Computed values

compound & case & functional & remark & result \\
\hline
a-GaZnO (Ga:Zn = 2:1) & Ga atom (neighbours O at 1.85, 1.87 and 1.92 Å; H at 1.58 Å; nearest metal Zn at 2.81 Å; 1.58 Å from the defect) at an O vacancy holding one H (charge +1; as H on metal; the missing O was bonded to 2 Ga and 1 Zn; nearest metals Ga at 1.8 Å, Zn at 2.2 Å, Ga at 2.8 Å, Ga at 3.1 Å and Ga at 3.3 Å) & LAK ΔSCF on r2SCAN geometries & not checked against measurements; a learned potential made the glass; without the cell's charged background, about 0.2 eV higher per unit of positive charge & Ga 2p XPS binding energy shift vs. the mean over Ga atoms in the defect-free film -0.09 eV \\
amorphous Al2O3 on β-Ga2O3(-201) & Ga atom (bonded to 4 O at 1.77 to 2.08 Å; 5.0 Å from the defect's centre; 0.1 Å into the β-Ga2O3 from the interface) at an O vacancy with added H (charge +3; 4.6 Å into the β-Ga2O3 from the interface) in a stack & HSE06 ΔSCF & atoms' shifts narrowly missed their lab check; one small model of the interface; the glass has partly ordered; includes a wider rearrangement of the stack; atoms move off their sites; the passivant doesn't stay bonded at the defect & core-level Ga 2p binding-energy shift (relative to the mean line inside the β-Ga2O3 without the defect) 1.19 eV \\